Calculated properties

Calculations on O interstitial in a TiN(001)/amorphous HfO₂/TiN(001) stack with 5.2 additional O per nm² (interface 1, 1.5 Å from the electrode's surface plane, 8.6×10¹³ /cm²) with LAK (remark: one site in one model; includes another atom's leaving its site; includes a wider rearrangement of the stack; not checked against measurements) yield a defect formation energy at the electrode Fermi level, referenced to O₂ molecules of -1.80 eV.